DFT results

As1 In3 P2 Te3 Zn3 (Cm, #8) / HSE06 hybrid DFT / highest zone-centre vibration of the computed cell: 329.2 cm⁻¹ / energy of mixing from ZnInAsTe and ZnInPTe in the R3m structure: 0.073 meV/atom
Hf2 S7 Se1 Te2 (P1, #1) / HSE06+D3(BJ) / highest zone-centre vibration of the computed cell: 334.2 cm⁻¹ / energy of mixing from HfTeSe4 and HfTeS4 in the C2/m structure: -5.322 meV/atom